We ran LDA on CdSnSTe [R3m] and found that its calculated band gap is 0.0 eV.
We ran PBE on cubic WO3 (under uniaxial strain of -3% in the [110] direction) and found that its density is 6.937 g/cm³, its mean distance to the nearest neighbour is 1.907 Å, its shortest distance from O to its first shell of neighbours is 1.904 Å, its longest distance from O to its first shell of neighbours is 1.915 Å and its mean transverse strain is 1.021 %. Experiment gives unstrained WO3 (monoclinic, P21/c) a density of 7.2 g/cm³.
When ScAl7N8 [Cm] is calculated with LDA (remark: doubtful), the hole mass (harmonic mean over directions) is 0.799 m_e.
We ran r2SCAN on In2GaTe3 [P-3m1] (remark: doubtful: it includes the strain energy of another functional's geometry) and found that its formation energy is -0.3 eV/atom.